Simulation summary

| formula | symmetry | system | method | electronic density of states near the Fermi level (within about 0.4 eV) [states/eV per atom] |
|---|---|---|---|---|
| RhSrPF | P4/nmm | Ga_Rh, substitution level 1/8 | r²SCAN+SOC | 0.337 |